[r²SCAN] B-doped InGaZnO₄ (R3m, 11.1% of Ga sites substituted, 1.4×10²¹ cm⁻³), crystal with separate Ga and Zn layers, neutral dopants in a periodic supercell, undoped r2SCAN lattice parameters, Cs site symmetry, without SOC (remark: not checked against measurements; another form is close in energy, and other methods may prefer it; the valence band edge is ill-defined): shift on doping of the lowest level into which the valence band edge splits = -0.230 eV, spectral weight of the lowest level into which the valence band edge splits = 43 %, shift on doping of the second-lowest level into which the valence band edge splits = 0.245 eV, spectral weight of the second-lowest level into which the valence band edge splits = 21 %, shift on doping of the third-lowest level into which the valence band edge splits = 0.287 eV, spectral weight of the third-lowest level into which the valence band edge splits = 18 %
[r²SCAN] β-Ga₂O₃:Tl (C2/m, [Tl] = 6.3×10²⁰ cm⁻³, on 1.67% of Ga sites), periodically repeated neutral dopants, site with 6 O neighbors and point symmetry m, r2SCAN lattice constants of the pristine host, no SOC (remark: not checked against measurements; another form is close in energy, and other methods may prefer it): shift on doping of the lowest level into which the valence band edge splits = -0.126 eV, spectral weight of the lowest level into which the valence band edge splits = 13 %, shift on doping of the second-lowest level into which the valence band edge splits = 0.011 eV, spectral weight of the second-lowest level into which the valence band edge splits = 85 %
[r²SCAN] hexagonal SiC (4H, P6₃mc) containing 7.6×10²⁰ Mg atoms/cm³ in place of 1.56% of the Si atoms, periodic neutral impurity centers of 3m symmetry, pseudo-cubic site with a first shell of 4 C, pristine r2SCAN lattice vectors, non-SOC calculation (remark: not checked against measurements; another form is close in energy, and other methods may prefer it; the valence band edge is ill-defined): shift on doping of the lowest level into which the valence band edge splits (minority spin) = -0.085 eV, spectral weight of the lowest level into which the valence band edge splits (minority spin) = 76 %, shift on doping of the second-lowest level into which the valence band edge splits (minority spin) = 0.513 eV, spectral weight of the second-lowest level into which the valence band edge splits (minority spin) = 22 %